Calculated properties

formula  symmetry  case  method  remark  result
CuScS2  P3m1  -  DFT-r2SCAN  -  enthalpy of formation -1.49 eV per atom
Hf2Bi  C2/m  -  r²SCAN+rVV10  -  V/N 23.9 Å³/atom
Ba3SiO5  I4/mcm  -  DFT-r2SCAN  -  theoretical direct band gap 4.03 eV
K4NaAlS4  I222  -  DFT-r2SCAN  -  ρ 1.98 g cm⁻³; ΔE vs. competing phases 3 meV per atom; cohesive energy E_c 3.42 eV per atom
4H-SiC, doped with 10^17 cm⁻³ Al, grown at 1400 °C with anion share 0.7  -  -  Ours   (r²SCAN)  an upper limit  log₁₀ of the concentration of compensating charges in cm⁻³ 12
PaGeSe  I4/mmm  -  r²SCAN+rVV10  the magnetic order is undecided  total magnetic moment per atom 0.09 μ_B/atom
Pt2Pb  I4/mmm  -  r²SCAN+rVV10  -  ρ 16.27 g cm⁻³; ΔE vs. competing phases 148 meV per atom; cohesive energy E_c 5.16 eV per atom; DOS(E_F) 0.40 per eV per atom
Nb4NiP  P4/mcc  -  DFT-r2SCAN  -  total magnetic moment per atom 0.00 μ_B/atom
Rh2Te(010) slab  Cmcm  -  RPBE  -  DFT (RPBE) adsorption energy for H* 0.10 eV; adsorption energy of CO calculated with the RPBE functional -0.01 eV; H adsorption energy minus CO adsorption energy (RPBE) 0.12 eV
Na2CaP4O12  P4/nbm  -  DFT-r2SCAN  -  enthalpy of formation -2.57 eV per atom
ZnInIO6  P42nm  -  r²SCAN+rVV10  -  total magnetic moment per atom 0.00 μ_B/atom
SrNi2B2C(112) slab  I4/mmm  treated as non-magnetic  DFT-r2SCAN  -  surface energy σ 1.14 J/m²
MgTiN2  R-3m  -  DFT-r2SCAN  -  ρ 4.26 g cm⁻³; ΔE vs. competing phases -119 meV per atom; cohesive energy E_c 5.56 eV per atom
(NH4)2Zn2P6O18·8H2O  P-1  -  r²SCAN+rVV10  -  ρ 2.34 g cm⁻³; ΔE vs. competing phases 23 meV per atom; cohesive energy E_c 4.25 eV per atom
ThHfSi  I4/mmm  -  DFT-r2SCAN  the magnetic order is undecided  maximum local moment m_max 0.10 μB; magnetization 0.07 T; magnitude of the spin polarisation of the Fermi-level density of states 9 %; FM stabilisation energy against the most favourable competing order 1.3 meV per magnetic atom
Si: the Si(001) surface with 1 As, 1 P and 4 H added, structure 2d3df6  -  -  DFT-r2SCAN  -  energy difference ΔE with respect to the starting configuration -4.62 eV